HISS gives the (100) surface of NiCo2TiSi2 [Pmn2_1] (3.6 Å film) a calculated energy gap of 0.26 eV.

HSE06 hybrid DFT predicts that the (010) surface of CrNb5 [Cmmm] (13.4 Å film) has a calculated energy gap of 0.00 eV.

HSE06+D3(BJ) predicts that HfNbSeSTe2 [P1] has a calculated energy gap of 0.00 eV.

HSE06 hybrid DFT predicts that the (100) surface of Fr2AsOF5 [I4mm] (6.4 Å film) has a calculated energy gap of 5.21 eV.

HSE06 hybrid DFT gives a (010) film of Ca2MnO4 (about 14 Å thick (on the ordered crystal's own axes)) a calculated energy gap of 2.80 eV.

vdW-DF-C09 gives NiPtCoFe [R3m] a calculated energy gap of 0.00 eV.

r2SCAN meta-GGA predicts that the (10-10) surface of Zn3PtSc3Si2 [P-62m] (11.3 Å film) has a calculated energy gap of 0.00 eV.

SCAN+rVV10 gives ordered Cd0.2Zn0.8Te [Cm] a calculated energy gap of 1.28 eV.